Simulation summary

Within r²SCAN+rVV10, a free-standing (001) film of 4 cation layers cut from polar orthorhombic (Pca21) HfO2 (polar axis c, in-plane lattice relaxed, with areas as cut, bare, faces named by its polarization as cut) (remark: not checked against measurements) is found to have an energy of the uncleaved crystal above the bulk monoclinic phase (space group P21/c) of 44.8 meV per cation.

Within LDA on r²SCAN+rVV10 geometries, an unsupported 6-cation-layer (001) slab cleaved from ferroelectric o-Hf$_{0.5}$Zr$_{0.5}$O$_2$ (Pca21) (HF coverage of 1 per 26 Å² on each side, polar axis along [001], Hf and Zr on alternating planes, faces identified by the as-cut polarization) (remark: not checked against measurements) is found to have an energy of the uncleaved crystal above the bulk monoclinic phase (space group P21/c) of 43.9 meV per cation.

Within r²SCAN on r²SCAN+rVV10 geometries, an antipolar Pbca ZrO$_2$ (210) slab in vacuum (3 cation layers) (clean slab, indexed to a 10.1 × 5.3 × 5.1 Å bulk cell) (remark: not checked against measurements) is found to have an energy of the uncleaved crystal above the bulk monoclinic phase (space group P21/c) of 39.8 meV per cation.